{"compound": "cubic PuRu3C", "space_group": "Pm-3m, no. 221", "method": "DFT (r2SCAN)", "real permittivity ε′ at 633 nm": 11, "absorptive part ε_2 of the complex permittivity for 633 nm light": 27}